Calculated properties

Y5Zn2Se2 (#64) by r2SCAN meta-GGA → nearest neighbours (Zn–Zn) 2.68 Å, nearest neighbours (Y–Se) 2.98 Å, nearest neighbours (Y–Zn) 2.98 Å
K6Au2HgO (#12) by r2SCAN meta-GGA → nearest neighbours (K–O) 2.52 Å, nearest neighbours (Au–Hg) 2.83 Å
ZnV2O6 (#38) by r2SCAN meta-GGA → nearest neighbours (V–O) 1.57 Å, nearest neighbours (Zn–O) 1.92 Å
YPdCu (#63) by r2SCAN meta-GGA → nearest neighbours (Pd–Cu) 2.66 Å, nearest neighbours (Y–Pd) 2.85 Å